First-principles data

PBE0-D3(BJ)/SMD//B3LYP-D4 run on acid hydrolysis of the In–N bond in the InN cluster model InF2(H2O)-NHIn(OH)2(H2O) by aqueous H3O⁺, 1 M etchant, +3 explicit H2O, hydrolytic cleavage (remark: this method missed its lab check; includes the metal's uptake of water; the metal may hold too few waters; forms with a further bridge, which can be much lower, were left out) finished: Gibbs energy of the reactant complex relative to the separated reactants (25 °C) = -64.4 kJ/mol, Gibbs energy of the transition state relative to the separated reactants (In-N breaks and H transfer, 25 °C) = 14.2 kJ/mol, Gibbs energy of the product complex relative to the separated reactants (25 °C) = -62.9 kJ/mol
ωB97M-V/SMD//B3LYP-D4 run on aqueous-phase scission of the silicon–oxygen bond in Si(OH)2F-OSi(OH)3 (a molecular model for SiO2) by H3PO4, 4 additional explicit H₂O, etchant at 1 mol L⁻¹, associative reaction path (remark: this method missed its lab check) finished: Gibbs energy of the reactant complex relative to the separated reactants (25 °C) = 14.3 kJ/mol, Gibbs energy of the first transition state relative to the separated reactants (Si-O forms and H transfer, 25 °C) = 30.9 kJ/mol, Gibbs energy of the first intermediate relative to the separated reactants (adduct, 25 °C) = 22.9 kJ/mol, Gibbs energy of the second transition state relative to the separated reactants (H transfer, 25 °C) = 61.6 kJ/mol, Gibbs energy of the second intermediate relative to the separated reactants (adduct, 25 °C) = 59.0 kJ/mol, Gibbs energy of the third transition state relative to the separated reactants (Si-O breaks, 25 °C) = 59.4 kJ/mol
r2SCAN-D4/SMD//B3LYP-D4 run on Si-O bond-breaking step in wet etching of low-k SiCOH (modeled by the Si(CH3)(OH)2-OSiH3 cluster) by aqueous HF2⁻, no additional explicit waters, 1 M etchant, associative pathway (remark: this method missed its lab check; with so few waters the separated reactants lie too high, so the etchant seems too reactive) finished: Gibbs energy of the reactant complex relative to the separated reactants (25 °C) = -12.8 kJ/mol, Gibbs energy of the first transition state relative to the separated reactants (Si-F forms, 25 °C) = 36.4 kJ/mol, Gibbs energy of the intermediate relative to the separated reactants (adduct, 25 °C) = 24.3 kJ/mol, Gibbs energy of the second transition state relative to the separated reactants (Si-O breaks, 25 °C) = 32.4 kJ/mol, Gibbs energy of the product complex relative to the separated reactants (25 °C) = -9.7 kJ/mol
DLPNO-CCSD(T)/CBS//B3LYP-D4 plus ωB97M-V/SMD solvation run on reaction in which aqueous F⁻ cleaves the Si-H bond of SiH2(OH)-H, 3 additional explicit H₂O, etchant at 1 mol L⁻¹, associative reaction path (remark: this method missed its lab check) finished: Gibbs energy of the reactant complex relative to the separated reactants (25 °C) = 21.8 kJ/mol, Gibbs energy of the first transition state relative to the separated reactants (Si-F forms, 25 °C) = 47.6 kJ/mol, Gibbs energy of the first intermediate relative to the separated reactants (adduct, 25 °C) = 33.6 kJ/mol, Gibbs energy of the second intermediate relative to the separated reactants (with the bond broken and a new group on the center, 25 °C) = 88.4 kJ/mol, Gibbs energy of the third transition state relative to the separated reactants (H transfer, 25 °C) = 94.4 kJ/mol, Gibbs energy of the product complex relative to the separated reactants (25 °C) = -49.6 kJ/mol
r2SCAN-D4/SMD//B3LYP-D4 run on aqueous-phase scission of the zirconium–oxygen bond in ZrF3-OZr(OH)3 (a molecular model for ZrO2) by HCl, extra explicit H2O: 3, etchant: 1 mol/L, preassociated, pathway: metal binds incoming ligand first (remark: this method missed its lab check; includes the metal's uptake of water; the metal may hold too few waters; forms with a further bridge, which can be much lower, were left out) finished: Gibbs energy of the reactant complex relative to the separated reactants (25 °C) = -102.1 kJ/mol
ωB97M-V/C-PCM//B3LYP-D4 run on Si-Si cleavage step of SiGe etching by aqueous HF (modeled with the SiF3-Si(SiH3)2GeH3 cluster), 3 additional explicit H₂O, etchant at 1 mol L⁻¹, associative reaction path (remark: this method missed its lab check) finished: Gibbs energy of the reactant complex relative to the separated reactants (25 °C) = 38.7 kJ/mol, Gibbs energy of the first intermediate relative to the separated reactants (adduct, 25 °C) = 27.5 kJ/mol, Gibbs energy of the second transition state relative to the separated reactants (Si-O forms, 25 °C) = 67.5 kJ/mol, Gibbs energy of the second intermediate relative to the separated reactants (adduct, 25 °C) = 55.7 kJ/mol, Gibbs energy of the third transition state relative to the separated reactants (Si-Si breaks and H transfer, 25 °C) = 112.9 kJ/mol, Gibbs energy of the product complex relative to the separated reactants (25 °C) = -74.8 kJ/mol
LC-ωPBE-D3(BJ)/SMD//B3LYP-D4 run on the aqueous cleavage of the Si-O bond of Si(OH)3-OAs(OH)2 (a cluster model of arsenic-doped oxide) by two HF, 3 further explicit waters, etchant at 1 mol/L, its parts already together, associative path (remark: this method missed its lab check) finished: Gibbs energy of the reactant complex relative to the separated reactants (25 °C) = 17.4 kJ/mol, Gibbs energy of the first transition state relative to the separated reactants (Si-F forms, 25 °C) = 57.7 kJ/mol, Gibbs energy of the first intermediate relative to the separated reactants (adduct, 25 °C) = 28.1 kJ/mol, Gibbs energy of the second transition state relative to the separated reactants (2 H transfers, 25 °C) = 46.8 kJ/mol, Gibbs energy of the second intermediate relative to the separated reactants (adduct, 25 °C) = 39.0 kJ/mol, Gibbs energy of the third transition state relative to the separated reactants (Si-O breaks, 25 °C) = 41.3 kJ/mol
ωB97M-V/C-PCM//B3LYP-D4 run on aqueous-phase scission of the hafnium–oxygen bond in Hf(OH)3-OHf(OH)3 (a molecular model for HfO2) by H3PO4, 1 further explicit water, etchant at 1 M, pathway in which the metal is attacked first by the new group (remark: this method missed its lab check; includes the metal's uptake of water; the metal may hold too few waters; forms with a further bridge, which can be much lower, were left out) finished: Gibbs energy of the reactant complex relative to the separated reactants (25 °C) = -52.5 kJ/mol, Gibbs energy of the first intermediate relative to the separated reactants (with the bond whole and a new group other than water on the metal, 25 °C) = -114.3 kJ/mol, Gibbs energy of the second transition state relative to the separated reactants (H transfer, 25 °C) = -79.2 kJ/mol, Gibbs energy of the second intermediate relative to the separated reactants (with the bond whole and a new group other than water on the metal, 25 °C) = -108.8 kJ/mol, Gibbs energy of the third transition state relative to the separated reactants (Hf-O forms, 25 °C) = -88.7 kJ/mol, Gibbs energy of the third intermediate relative to the separated reactants (with the bond whole and a new group other than water on the metal, 25 °C) = -120.9 kJ/mol